Task: estimate the r2SCAN with semicore states result for an O atom (bonded to 4 In at 2.13 to 2.27 Å) in amorphous InGaO_x (In/Ga = 3/1) (defect-free quenched configuration #4) (remark: such values missed their lab check; a learned potential made the glass).
Answer: electric quadrupole coupling constant C_Q of the O-17 nucleus -0.84 MHz

Task: estimate the r2SCAN molecular dynamics result for the recoil ejection of H from the surface of β-Si3N4(0001) with 6.0 F and 6.0 NH per nm² (T = 0 K, cell area A = 1.50 nm², outward recoil ⊥ surface, H bound to 1 surface N, height −0.45 Å relative to the topmost atom) (remark: not checked against measurements).
Answer: minimum recoil kinetic energy needed to escape the surface 5.31 eV and minimum recoil energy for ejection over the removal energy at frozen geometry 1.06

Q: What does r2SCAN on r2SCAN+rVV10 geometries give for the reaction Si-CH3 + H2 → Si-H + CH4 of one molecule with one Si-CH3 bond in organosilicate glass (SiCOH) with one methyl group to each Si (modelled as Si22C22O33H66) (at the bond with the lowest transition state found) (remark: barely checked against measurements; the glass is a bond-switching model; probably about 0.2 eV too low, to judge by coupled cluster on molecules)?
A: The E_TS − E(lowest state of the molecule beside the bond) is 2.85 eV.

Q: What does DD-r2SCAN give for B on Al's site next to O on N's site in wurtzite AlN [P63mc] (in its lowest form at each charge) (remark: not checked against measurements)?
A: The relaxation volume in charge state 0 is -5.6 Å³, the slope of the defect formation energy versus biaxial strain in the (001) plane (tensile positive) for charge state 0 is 97 meV/%, the rate of change of the formation energy with uniaxial-stress tensile strain along [100], q = 0, lowest value over orientations is -7 meV/% and the rate of change of the formation energy with uniaxial-stress tensile strain along [100], q = 0, highest value over orientations is 117 meV/%.

Task: estimate the rev-vdW-DF2 result for the elementary step CH₃C(N)NC(CH₂)CH₂O* + O* → CH₃C(N)NC(CH₂)CHO* + OH* on Cu(111) (remark: not checked against measurements).
Answer: reaction energy for separately adsorbed reactants and products -0.18 eV

Q: What does r2SCAN meta-GGA give for interstitial S in Nb [Im-3m]?
A: The ΔV_rel, 216-site supercell is 19.7 Å³, the nearest defect atom–Nb distance is 2.27 Å and the Bader charge of the S defect atom is -1.60 e.

Task: estimate the r2SCAN meta-GGA result for trigonal SiO₂ [P3₁21, no. 152] (α-quartz-type, under isotropic tensile stress) (remark: not checked against measurements; the structure may change to another form before the highest stress).
Answer: ratio of theoretical strength to triaxial modulus 3B 0.279

Q: What does rev-vdW-DF2//r2SCAN+rVV10 give for the reaction [C5H9O2]* + MoO2Cl2 → Cl* + [C5H9O2]MoO2Cl* at a full inhibitor layer of pivalic acid (bound by tBuCOOH → C5H9O2* + ½ H2; 3.9 per nm²), less one molecule per cell, on clean TiN(100) (slab cell with a surface area of 1.78 nm²) (remark: not checked against measurements; a higher saddle may lie on the way; an unconfirmed saddle; other bonds change too; the adsorbed precursor is ionized, so this holds only at about one per cell)?
A: The surface reaction barrier starting from the adsorbed state is 2.24 eV.

Q: What does LAK on r2SCAN geometries give for an O atom (bonded to 3 In; 2.99 Å from the defect) at interstitial H (charge +1; as a hydroxyl; nearest metals In at 2.5 Å, In at 2.7 Å, Zn at 2.8 Å, In at 2.9 Å and In at 3.0 Å) in amorphous mixed oxide of indium, gallium and zinc in the atomic proportions 5:1:3 (remark: such values missed their lab check; a learned potential made the glass; the sign means little, as η is near 1)?
A: The electric quadrupole coupling constant C_Q of the O-17 nucleus is -2.73 MHz.

Q: What does ωB97M-V//ωB97X-D3(BJ) give for gaseous SiMe3(NC4H8) (name: trimethyl(pyrrolidino)silane)?
A: The weight of N-centered 2p orbitals in the vertical-ionization hole orbital is 68 %, the weight of H-centered 1s orbitals in the vertical-ionization hole orbital is 15 %, the weight of C-centered 2p orbitals in the vertical-ionization hole orbital is 12 % and the √⟨r²⟩ of the orbital emptied upon vertical ionization is 1.6 Å.

Q: What does HSE06 (partly with r2SCAN force constants) + T-matrix and Boltzmann transport give for the point defect N_O in wurtzite BeO [P6₃mc, no. 186] (uncharged, 1 unpaired spin per defect, 1×10^20 defects per cm³, mean over directions) (remark: the same calculation in r2SCAN missed its lab check; leaves out scattering by the defect's spin or reorientation)?
A: The lattice thermal conductivity κ_L at 300 K for a boundary mean free path of 20 nm is 48.4 W m⁻¹ K⁻¹, the lattice thermal conductivity κ_L at 300 K for a boundary mean free path of 100 nm is 112 W m⁻¹ K⁻¹ and the lattice thermal conductivity κ_L at 300 K for a boundary mean free path of 1000 nm is 181 W m⁻¹ K⁻¹.

Q: What does r2SCAN meta-GGA give for C [Fd-3m] (under a constant hydrostatic pressure of 8 GPa, in tension along [111], other stresses relaxed, stress and strain counted from the hydrostatic state)?
A: The σ_true at 13.2% tensile strain is 94.4 GPa, the σ_true at 13.8% tensile strain is 94.5 GPa, the σ_true at 14.4% tensile strain is 93.6 GPa and the σ_true at 15% tensile strain is 89.5 GPa.

Task: estimate the ωB97M-V/SMD//B3LYP-D4 result for OH⁻-mediated Si–O bond scission in the SiO₂ model cluster SiF₃-OSiF₃ in water (associative attack at 1 molar etchant, with 3 more water molecules included explicitly) (remark: this method missed its lab check; no saddle was found, so a constrained structure stands in for it).
Answer: electronic energy of transition state 1 (silicon–oxygen bond formation) referenced to the infinitely separated reactants -26.9 kJ mol⁻¹

Q: What does HSE06 ΔSCF on r2SCAN+rVV10 geometries give for an O atom (in C2H5O2; bonded to C, and to Si of the surface) of reacted acetic acid (turned into C2H5O2 (with H from the slab, on Si)) on Si₀.₅Ge₀.₅(100)(2×1) surface with one hydrogen atom bonded to each end of every dimer (adsorption density 0.82 nm⁻²) (remark: not checked against measurements; one random arrangement of the alloy; other products may be lower)?
A: The O 1s core-level shift (CLS) from the line of O bound to C in gas-phase AcOH is -1.84 eV.

Task: estimate the a collision-limit estimate on PBE0-D3(BJ) result for the gas-phase reaction NbH5 → NbH4 + H (remark: not checked against measurements).
Answer: upper-limit estimate of log10(k_∞ / s⁻¹) at T = 200 °C -9.1, upper-limit estimate of log10(k_∞ / s⁻¹) at T = 300 °C -4.7 and upper-limit estimate of log10(k_∞ / s⁻¹) at T = 400 °C -1.7

Q: What does r2SCAN meta-GGA give for an O atom (bonded to 1 In, 1 Ga and 1 Zn; to 1 In, 1 Ga and 2 Zn without the defect; 3.78 Å from the defect) at interstitial H (charge +1; as a hydroxyl; nearest metals Zn at 2.4 Å, Zn at 2.5 Å, In at 2.7 Å, Ga at 2.7 Å and Zn at 2.8 Å) in a-InGaZnO₄ model prepared by cooling at 3 K/ps (remark: such values missed their lab check; a learned potential made the glass; includes a lasting rearrangement of the glass)?
A: The electric quadrupole coupling constant C_Q of the O-17 nucleus is 3.92 MHz and the EFG tensor asymmetry is 0.69.

Task: estimate the r2SCAN+rVV10 result for an inhibitor layer of trimethylamine (bound by NMe3 → C3H8N* + ½ H2) on W(110) (clean surface) (grafting density 0.7 molecules/nm², 1.48 nm² simulation cell).
Answer: mean d(N-W) of the bonds to the surface 2.23 Å, mean d(C-W) of the bonds to the surface 2.45 Å, average Bader partial charge of the largest surface-bound fragment of a molecule -0.48 e and Δμ per cell vs. the uninhibited surface (positive for positive end outward) 0.68 e Å

Q: What does scalar-relativistic r2SCAN give for the Rh–Bi pair (neutral atoms, isolated) (for the lowest state found, signed by the polarity of the bismuth end)?
A: The dipole moment at R = 0.4 Å is -0.37 D, the dipole moment at R = 0.45 Å is -4.94 D, the dipole moment at R = 0.5 Å is -0.58 D, the dipole moment at R = 0.6 Å is 2.98 D, the dipole moment at R = 0.7 Å is 3.07 D and the dipole moment at R = 0.8 Å is 2.53 D.

Q: What does r2SCAN-D4//ωB97X-D3(BJ) give for the gas-phase dissociative electron attachment e⁻ + OiPr → iPr + O⁻ (parent molecule: isopropoxyl radical) (remark: not checked against measurements)?
A: The thermochemical onset at 0 K is 2.42 eV.

Task: estimate the PBE0-D3(BJ)//ωB97X-D3(BJ) result for the fragmentation of an isolated BBr₂(SH) molecule into BBr₂⁻ and SH upon electron attachment (remark: not checked against measurements).
Answer: thermochemical onset at 0 K 2.95 eV

Task: estimate the RPBE//rev-vdW-DF2 result for the elementary step CH₃CH₂CH₂CH₃* + * → CH₃CH₂CH₂CH₂* + H* on Ru(101̄1).
Answer: E_a,app (from the gas-phase reactant) 1.01 eV

Q: What does HSE06 on r2SCAN+rVV10 geometries give for In-substituted Al₀.₇₅Sc₀.₂₅N in the rocksalt structure (In cation-site fraction 16.7%) (fully relaxed Al₂₈Sc₁₂In₈N₄₈ supercell, one special quasi-random structure) (remark: this method missed its lab check)?
A: The calculated bandgap energy (counting any defect levels) is 3.18 eV.

Task: estimate the r2SCAN on HSE06 geometries result for the point defect Vac_O in theta-Al₂O₃ (charge +1, spin 1/2, on the O site with 3 Al at a mean 1.83 Å, about Cs symmetry, nucleus: O with 3 Al at 1.75 to 1.89 Å, 3.18 Å from the atom with the most spin, mean of 2 alike) (remark: this charge is never the stable one; in a test radical the isotropic part was over 25% off the all-electron value).
Answer: isotropic hyperfine interaction with the oxygen-17 nucleus -11.8 MHz and ¹⁷O dipolar hyperfine coupling T (A∥ = a_iso + 2T) -2.71 MHz

Task: estimate the ωB97M-V//ωB97X-D3(BJ) result for gaseous n-C3F7OCH3 (name: heptafluoropropyl methyl ether).
Answer: O-centred 2p character of the orbital holding the additional electron in the fragmented anion 60 %, C-centred 2p character of the orbital holding the additional electron in the fragmented anion 24 %, F-centred 2p character of the orbital holding the additional electron in the fragmented anion 10 % and square root of the mean-square radius of the fragmented anion's excess-electron orbital 2.0 Å